BiLa2NaTeSe (space group P-3m1, #164), wavelength: 248 by HSE06 with independent particles => α at 248 nm based on the HSE06 electronic structure 92.75 per μm, independent-particle optical dielectric constant from the HSE06 band structure 9.14